Calculated properties

r2SCAN gives N on O's site next to N on O's site in cubic Y2O3 (space group Ia-3) (charge +2, C2 symmetry, atom: the other of the defect's two N, with 1 N and 3 Y as neighbours) a highest local vibrational mode (LVM) frequency with only this atom allowed to move of 1029 cm^-1, an Einstein wavenumber along the intermediate principal axis (all other atoms fixed) of 393 cm^-1 and an Einstein wavenumber along the softest principal axis (all other atoms fixed) of 240 cm^-1.

HSE06 at r2SCAN's lattice predicts that C on N's site next to a vacancy of N in wurtzite AlN (space group P63mc) (charge +3, Cs symmetry, atom: the defect's C, with 4 Al as neighbours) has a highest local vibrational mode (LVM) frequency with only this atom allowed to move of 790 cm^-1.

r2SCAN gives the Mg_Al–N_O complex in alpha-aluminium oxide (charge +2, C1 symmetry, atom: the defect's N, with 2 O, 2 Al and 1 Mg as neighbours) a highest local vibrational mode (LVM) frequency with only this atom allowed to move of 759 cm^-1, an Einstein wavenumber along the intermediate principal axis (all other atoms fixed) of 652 cm^-1 and an Einstein wavenumber along the softest principal axis (all other atoms fixed) of 561 cm^-1.

r2SCAN gives the F_O–H_i complex in rock-salt magnesia (charge 0, C3v symmetry, atom: the defect's H, with 3 Mg and 1 F as neighbours) a highest local vibrational mode (LVM) frequency with only this atom allowed to move of 1607 cm^-1, an Einstein wavenumber along the intermediate principal axis (all other atoms fixed) of 1604 cm^-1 and an Einstein wavenumber along the softest principal axis (all other atoms fixed) of 1354 cm^-1.